DFT results

At the r2SCAN meta-GGA level, moganite-type aluminum phosphate shows a mean Al on-site force constant of 469 N/m, a mean P on-site force constant of 1090 N/m and a mean O on-site force constant of 413 N/m.
At the r2SCAN meta-GGA level, Gd4Si3S12 (R3c) shows a mean Gd on-site force constant of 109 N/m, a mean Si on-site force constant of 306 N/m and a mean S on-site force constant of 147 N/m.
At the r2SCAN meta-GGA level, Ag2In2GeO6 (C2/m) shows a mean Ag on-site force constant of 120 N/m, a mean In on-site force constant of 278 N/m, a mean Ge on-site force constant of 379 N/m and a mean O on-site force constant of 211 N/m.
At the r2SCAN+rVV10 level, Rb3NaTh2S6 (C2/m) shows a mean Rb on-site force constant of 37 N/m, a mean Na on-site force constant of 25 N/m, a mean Th on-site force constant of 194 N/m and a mean S on-site force constant of 86 N/m.
At the r2SCAN+rVV10 level, Sc2TeS2 (Immm) shows a mean Sc on-site force constant of 123 N/m, a mean Te on-site force constant of 90 N/m and a mean S on-site force constant of 123 N/m.
According to r2SCAN meta-GGA, ScMn6Ge6 (P6/mmm) has a mean Sc on-site force constant of 113 N/m, a mean Mn on-site force constant of 190 N/m and a mean Ge on-site force constant of 138 N/m.
According to r2SCAN+U, VSb(PO4)2 (P2_1/m) has a mean V on-site force constant of 312 N/m, a mean Sb on-site force constant of 230 N/m, a mean P on-site force constant of 980 N/m and a mean O on-site force constant of 335 N/m.
According to r2SCAN meta-GGA, t-aluminum fluoride has a mean Al on-site force constant of 397 N/m and a mean F on-site force constant of 183 N/m.